DFT results

We ran r2SCAN shifted to the HSE06 gap + SOC on CsKCaI₄ (I4mm, no. 107) and found that its index of refraction at 589 nm for light polarized perpendicular to the c-axis is 1.81 and its refractive index for 589 nm light polarised parallel to the c-axis is 1.82. When Ca₂MgV₂O₈·2H₂O (P1̄, no. 2) is calculated with r2SCAN shifted to the HSE06 gap, the principal refractive index at 589 nm (19° from a) is 1.88, the refractive index (589 nm, 45° from c) is 1.90 and the refractive index at 589 nm in a direction 30° from the b axis is 1.95. We ran r2SCAN shifted to the HSE06 gap on Ca2CuO3 (Immm) and found that its n (E ∥ a, λ = 589 nm) is 1.88, its refractive index at 589 nm for light polarized along b is 2.69 and its refractive index for 589 nm light polarised parallel to the c-axis is 2.03. We ran r2SCAN shifted to the HSE06 gap on TlZn₃GaO₆ (R3m, no. 160) and found that its index of refraction at 589 nm for light polarized perpendicular to the c-axis is 2.21 and its refractive index for 589 nm light polarised parallel to the c-axis is 2.19. We ran r2SCAN shifted to the HSE06 gap on ZnBeS₂ (I4̄2d, no. 122) and found that its index of refraction at 589 nm for light polarized perpendicular to the c-axis is 2.35 and its refractive index for 589 nm light polarised parallel to the c-axis is 2.32. We ran r2SCAN shifted to the HSE06 gap on Bi2MgO5 (Pbca) and found that its n (E ∥ a, λ = 589 nm) is 2.45, its refractive index at 589 nm for light polarized along b is 2.55 and its refractive index for 589 nm light polarised parallel to the c-axis is 2.43. When C₁₂H₁₆CuN₄O₄ (P2₁/c, no. 14) is calculated with r2SCAN+rVV10 shifted to the HSE06 gap, the refractive index (589 nm, 29° from c) is 1.60, the refractive index at 589 nm for light polarized along b is 1.61 and the principal refractive index at 589 nm (44° from a) is 1.67. We ran r2SCAN+U shifted to the HSE06 gap on La₄FeGa₃O₁₂ (P1̄, no. 2) and found that its refractive index (589 nm, 48° from c) is 2.13, its refractive index at 589 nm in a direction 44° from the b axis is 2.14 and its principal refractive index at 589 nm (58° from a) is 2.18. We ran r2SCAN shifted to the HSE06 gap on KRhO₂ (P6₃/mmc, no. 194) and found that its index of refraction at 589 nm for light polarized perpendicular to the c-axis is 2.52 and its refractive index for 589 nm light polarised parallel to the c-axis is 2.11. We ran r2SCAN shifted to the HSE06 gap on YVPt₂Sn₂ (Pmn2₁, no. 31) and found that its n (E ∥ a, λ = 589 nm) is 4.38, its refractive index at 589 nm for light polarized along b is 4.92 and its refractive index for 589 nm light polarised parallel to the c-axis is 4.81. When CsZn₂ScBr₈ (R3̄, no. 148) is calculated with r2SCAN+rVV10 shifted to the HSE06 gap, the index of refraction at 589 nm for light polarized perpendicular to the c-axis is 1.96 and the refractive index for 589 nm light polarised parallel to the c-axis is 1.97. We ran r2SCAN shifted to the HSE06 gap on BaPt(AsO₄)₂ (P3̄, no. 147) and found that its index of refraction at 589 nm for light polarized perpendicular to the c-axis is 1.99 and its refractive index for 589 nm light polarised parallel to the c-axis is 2.01.